We ran HSE06-D3(BJ)//r2SCAN+rVV10 with a CCSD(T) cluster correction on the reaction N-SiH2(NEt2)* + NH2 → N-SiH(NH2)(NEt2)* + H (ligand's substitution by a radical; following N-H* + SiH2(NEt2)2 → N-SiH2(NEt2)* + HNEt2; the grafted Si is bonded to one NH of the surface) on β-Si3N4(0001) substrate with reactive-site densities of 6.0 NH2/nm² and 6.0 NH/nm² (1.50 nm² supercell) (remark: not checked against measurements; a barrierless path may exist; a higher saddle may lie on the way; a lower path may exist) and found that its TS energy vs. separated reactants is 0.20 eV and its backward barrier from the adsorbed products is 0.97 eV. We ran HISS on an As dangling bond (backed by three Ga) with added OH near the interface of HfO2 on GaAs(110) (1.1 Å deep in GaAs from interface 2, the bottom (110) face of GaAs in contact with HfO2) (remark: one site in one model; a lower structure may be missing; the passivant doesn't stay bonded at the defect; the defect moves or rebonds away from this site; its depth differs with its charge; the same calculation in HSE06 missed its lab check) and found that its -1/-2 CTL relative to the GaAs VBM is 0.49 eV. When an O vacancy near the interface of amorphous SiO2 on β-Ga2O3(-201) (6.1 Å into the β-Ga2O3 from interface 1, total charge 0, reaction: the O vacancy + H2 → 2 H on its cations) is calculated with r2SCAN+rVV10 (remark: one path at one site in one model; the H2 is bound to the site; the start is hardly a minimum; not checked against measurements), the ΔE‡ (forward) is 0.02 eV and the ΔE = E_final − E_initial is -1.61 eV. When a near-interface O vacancy at SiO2 on fully relaxed Si0.25Ge0.75(001) (distance to interface 1 = 0.0 Å, in a-SiO2, Si coordination number 2) is calculated with r2SCAN (remark: one site in one model; shallow levels aren't counted), the lowest-energy charge state over the entire Si0.25Ge0.75 bandgap is 0.00 e. We ran HSE06 on Na and Sc co-doped wurtzite ZnO (8.33% and 8.33% of cation sites, respectively) (cell and ions relaxed to zero stress, single Zn40Na4Sc4O48 SQS cell) (remark: this method missed its lab check) and found that its theoretical energy band gap (counting any defect levels) is 2.63 eV. When a polar Pca2_1 Hf0.5Zr0.5O2(111) slab between the (0001) faces of two rhenium electrodes shorted together (6 cation planes thick, ordered alloy, hcp Re strained to fit the film, abrupt single-domain model, polarization counted from cubic fluorite, at the interface that the polarization points toward) is calculated with r2SCAN+rVV10 (remark: not checked against measurements), the areal density of contacts between zirconium in the film and rhenium in the electrode is 17.7 per nm², the minimum d(Zr–Re) across the interface (film Zr, electrode Re) is 3.14 angstrom and the mean separation of film Zr and electrode Re atoms in contact across the interface is 3.47 angstrom. We ran r2SCAN on HSE06 geometries on a vacant aluminum site paired with a hafnium dopant on an aluminum site in w-AlN (charge +1, spin 3/2, about Cs symmetry, nucleus: Hf with 4 N at 1.96 to 2.07 Å, part of the defect, 4.47 Å from the atom with the most spin) (remark: the ground state is unsure) and found that its local spin population from Voronoi analysis is -0.004 electrons. We ran optB88-vdW on rev-vdW-DF2 geometries on an ordered monolayer of the phosphonic acid C7H9O3P (R-PO(OH)2 → RPO3H* + ½ H2, R = benzyl) on bare NiAl(110) (remark: this kind of calculation missed its lab check) and found that its grafting density that minimizes the energy per molecule (candidates 3.46 and 4.33) is 3.46 molecules/nm².